Simulation summary

MgInN2 [I-42d] was studied in r2SCAN+rVV10, where its heat of formation equals -0.08 eV/atom.
Li6C3Cl2 [Pbca] was studied in HSE, where its heat of formation equals -0.69 eV/atom.